Formula & Symmetry & System & Functional & Remark & Result \\
\hline
a-InGaZnO$_4$ (low density, 5.24 g/cc) & - & O atom (bonded to 2 Ga and 1 Zn; 3.45 Å from the defect) at an O vacancy (charge +2; the missing O was bonded to 2 Ga and 1 Zn; nearest metals Ga at 1.8 Å, Ga at 2.0 Å, Zn at 2.3 Å, Zn at 3.0 Å and Zn at 3.7 Å) & LAK on r2SCAN geometries & such values missed their lab check; a learned potential made the glass; includes a lasting rearrangement of the glass & oxygen-17 quadrupolar coupling C_Q -4.92 MHz \\
NbSi$_2$ & P6$_2$22 & free-standing 0.84 nm diameter [2-1-10] nanowire, 18 atoms per unit cell, composition Nb$_6$Si$_{12}$ & RPBE on rescaled r2SCAN geometries & partly reconstructed from the ideal cut & g(E$_F$), electronic density of states per atom at the Fermi level 0.400 states/(eV atom) \\